DFT results

With r2SCAN meta-GGA, we obtain for orthorhombic LaYNi2Si4 (No. 38) a free-carrier plasma frequency of 4.39 eV, an rms band velocity at the Fermi level of 5.87 ×10⁵ m/s, a resistivity–mean free path product (ρλ) of 15.8 ×10⁻¹⁶ Ω m², a lowest Drude plasma frequency of 3.46 eV, a ħω_p (max) of 4.88 eV and a best-axis ρλ of 13.0 ×10⁻¹⁶ Ω m².